| Compound | Symmetry | Case | Functional | Remark | Result |
|---|---|---|---|---|---|
| TiSeTe | - | 2D slab, keeping the MoSeTe lattice | PBEsol | - | mean distance to the nearest neighbour 2.587 Å; height between the outermost atoms 3.529 Å; mean distance from the Ti site to its 6 nearest neighbours 2.635 Å |
| CaF2-type Al₂Pt | - | +2% (001) biaxial strain, out-of-plane dimension fixed | PBEsol | - | mean distance to the nearest neighbour 2.587 Å; shortest distance from Pt to its first shell of neighbours 2.587 Å; longest distance from Pt to its first shell of neighbours 2.587 Å |
| orthorhombic MnGaSr₂O₅F | Pmmm, no. 47 | +1.5% [100]/[001] shear strain | PBEsol | not the ground state | mean distance to the nearest neighbour 2.042 Å; shortest distance from Sr to its first shell of neighbours 2.607 Å; longest distance from Sr to its first shell of neighbours 2.806 Å |
| cubic Ni₃Si | Pm3̄m, no. 221 | +2% (001) biaxial strain, out-of-plane dimension fixed | PBEsol | - | mean distance to the nearest neighbour 2.472 Å; shortest distance from Ni to its first shell of neighbours 2.472 Å; longest distance from Ni to its first shell of neighbours 2.496 Å |
| tetragonal Cu₃Te₂ | P4mm, no. 99 | +4.5% (001) biaxial strain, out-of-plane dimension fixed | PBEsol | - | mean distance to the nearest neighbour 2.642 Å; shortest distance from Cu to its first shell of neighbours 2.627 Å; longest distance from Cu to its first shell of neighbours 2.953 Å |
| antiperovskite GaFe₃C | - | ↑↓↑↓ spin stacking of (111) planes | PBE | - | mean distance to the nearest neighbour 2.055 Å |
| hexagonal AlRh₃ | P6̄m2, no. 187 | keeping the Co₃Al lattice | PBEsol | - | mean distance to the nearest neighbour 2.401 Å; mean distance from the Rh site to its 12 nearest neighbours 2.520 Å |
| Cs2SnI6 | Fm-3m | +1.5% biaxial strain in the (001) plane, other dimensions held | PBEsol | - | mean distance to the nearest neighbour 3.151 Å; shortest distance from I to its first shell of neighbours 2.873 Å; longest distance from I to its first shell of neighbours 2.878 Å |
| Rb2Pd3Te4 | Fddd | on the lattice of Rb2Pd3Se4 | PBE | - | mean distance to the nearest neighbour 2.867 Å; mean distance from the Te site to its 3 nearest neighbours 2.633 Å |
| orthorhombic TiHfGe₂Si₂ | F222, no. 22 | -3% [100] uniaxial strain, lateral dimensions fixed | PBEsol | - | mean distance to the nearest neighbour 2.604 Å; shortest distance from Ge to its first shell of neighbours 2.594 Å; longest distance from Ge to its first shell of neighbours 2.894 Å |
| hexagonal Hg₂Ca₂CTe | P6̄, no. 174 | keeping the Ca₂Hg₂CSe lattice | PBE | - | mean distance to the nearest neighbour 2.796 Å; mean distance from the Te site to its 9 nearest neighbours 3.143 Å |
| trigonal AlGaN₂ | P3m1, no. 156 | +2% (0001) biaxial strain, out-of-plane dimension fixed | PBE | - | mean distance to the nearest neighbour 1.947 Å; shortest distance from Al to its first shell of neighbours 1.920 Å; longest distance from Al to its first shell of neighbours 1.955 Å |